Crystal, Functional, Remark, Result
"niobium-doped MoS2 containing 25 mol% WS2, with a dopant concentration of 10^18.5 cm⁻³, after growth in 10^−4 bar of hydrogen at 800 °C and anion share 0 followed by annealing at 675 °C", VASP (PBEsol with hybrid band edges), "hydrogen from H2 or its compound with the anion, whichever gives it the lower chemical potential", log₁₀ of the hole density in cm⁻³ 17.40; acceptor ionization energy 0.180 eV; common logarithm of the solubility per cubic centimeter 19.60; supersaturation Δμ -0.376 eV
"crystal of BAs with beryllium doping of 10^19.42 per cm³, thermally annealed at 575 °C following 775 °C growth at anion share 0 under hydrogen at 10^−3 bar", VASP (PBEsol with hybrid band edges), -, log₁₀ of the hole density in cm⁻³ 19.42; acceptor ionization energy 0.0474 eV; log10 of the compensating charge density in cm⁻³ 12.01; supersaturation Δμ 0.231 eV
"crystal of InAs with zinc doping of 10^19.38 per cm³, thermally annealed at 450 °C following 900 °C growth at anion share 0.58 under hydrogen at 10^−1 bar", VASP (PBEsol), -, log₁₀ of the hole density in cm⁻³ 19.38; log10 of the compensating charge density in cm⁻³ 16.19; common logarithm of the solubility per cubic centimeter 21.09; supersaturation Δμ -0.676 eV
"crystal of WSe2 with niobium doping of 10^20.6 per cm³, thermally annealed at 700 °C following 1100 °C growth at anion share 0.6 under hydrogen at 10^0 bar", HSE06 defect energies with mass action, -, log₁₀ of the hole density in cm⁻³ 20.60; common logarithm of the solubility per cubic centimeter 21.05; supersaturation Δμ -0.295 eV
"beryllium-doped GaP with a dopant concentration of 10^19.6 cm⁻³, grown at 750 °C and anion share 0.69", our DFT code (r2SCAN), -, log₁₀ of the hole density in cm⁻³ 19.60; log10 of the compensating charge density in cm⁻³ 15.13; supersaturation Δμ 0.0970 eV
"SnSe, doped with 10^17.7 cm⁻³ Na, grown at 360 °C with anion share 1", VASP (PBEsol), -, log₁₀ of the hole density in cm⁻³ 19.72; common logarithm of the solubility per cubic centimeter 20.43; supersaturation Δμ -0.497 eV
"cadmium-doped GaSb with a dopant concentration of 10^18.82 cm⁻³, grown at 550 °C and anion share 0.45", our DFT code (r2SCAN), -, log₁₀ of the hole density in cm⁻³ 18.89; acceptor ionization energy 0.0120 eV; supersaturation Δμ -0.420 eV
"lithium-doped CuI with a dopant concentration of 10^16.5 cm⁻³, grown at 350 °C and anion share 1", VASP (PBEsol with hybrid band edges), -, log₁₀ of the hole density in cm⁻³ 19.48; acceptor ionization energy 0.150 eV; log10 of the compensating charge density in cm⁻³ 17.88; common logarithm of the solubility per cubic centimeter 21.44; supersaturation Δμ -0.611 eV